1. MgZnSe2 in P-4m2, Zn on Se's site: HSE (remark: further charges may be stable) E_ZPL (hole capture, initial charge +1) 1.65 eV, relaxation energy for hole capture in charge state +1 0.75 eV, peak photon energy emitted if hole capture by the +1 charge state is radiative 0.90 eV, emission FWHM at 300 K for hole capture in charge state +1 0.48 eV